DFT results

transition-state theory on ωB97M-V//r2SCAN+rVV10 run on amorphous HfO2 with 6.7 F per nm², reaction Hf(MeCp)2Me(OMe) → Hf(MeCp)2(OMe)* + Me* (Hf(MeCp)2Me(OMe) = methoxo(methyl)bis(methylcyclopentadienyl)hafnium), 1.19 nm² cell, gas at 10 Pa (remark: r2SCAN+rVV10 missed its lab check on sticking probabilities; a lower path may exist; crowded by its periodic images; one patch of a glass that a learned potential made; the product can fall back, so it assumes a further step that takes 1 s; the slab has a lower form) finished: log10 of the net rate per site in s⁻¹ at 150 °C, ignoring competing reactions = -6.3, log10 of the net rate per site in s⁻¹ at 250 °C, ignoring competing reactions = -5.0, log10 of the net rate per site in s⁻¹ at 350 °C, ignoring competing reactions = -4.4, log10 of the net rate per site in s⁻¹ at 450 °C, ignoring competing reactions = -5.7